Computed values

PtSTe (Cm) | DFT-PBEsol | average nearest-neighbor distance at the 6-coordinate Pt site 2.553 Å